Calculations on Rb2ZrClI5 [I4mm] with DFT (PBEsol) yield a directionally averaged hole effective mass (harmonic mean) of 0.643 mₑ and a highest Gamma-point phonon wavenumber of the calculated cell of 310.9 1/cm.
With DFT (r2SCAN), we obtain for tetragonal ordered Ta1.75Nb0.25Mo [I4/mmm] an atomic volume of 17.1 Å3/atom.
Calculations on tetragonal Cs2PdH4 [I4/mmm] with DFT (PBEsol) yield an enthalpy of formation of -0.32 eV/atom.
With PET-OMat-S (machine-learned potential), we obtain for rhombohedral BaTiP2 [R-3m] a softest optical mode frequency at q = 0 (negative if unstable) of 107.0 1/cm.
With hybrid DFT (HSE06), we obtain for rhombohedral TlGaPAs [R3m] an electronic density of states near the Fermi level (within about 0.2 eV) of 0.016 states/eV per atom.
With DFT (r2SCAN), we obtain for rhombohedral ordered AlP0.5Sb0.5 [R3m] a softest optical mode frequency at q = 0 (negative if unstable) of 46.98 1/cm, a direction-averaged lattice contribution to the thermal conductivity at 300 K of 25.15 W/(m·K), a lattice thermal conductivity perpendicular to the c axis at 300 K of 30.51 W/(m·K) and a Tr(κL)/3 at 300 K with zero isotopic mass variance of 25.47 W/(m·K).
Calculations on monoclinic ordered InTeBr0.5I0.5 [Cm] with optPBE-vdW yield an atomic volume of 39.8 Å3/atom.
With MACE-MPA-0 (machine-learned potential), we obtain for orthorhombic Pd4Ni [Immm] a GH of 51.62 GPa, an isotropic Young's modulus in the Voigt–Reuss–Hill (VRH) scheme of 139.5 GPa, a Poisson's ratio (Hill) of 0.351, a vL (polycrystal) of 4.524 km s⁻¹, a shear sound speed (polycrystalline) of 2.167 km s⁻¹ and a Debye temperature from elastic constants of 296.6 K.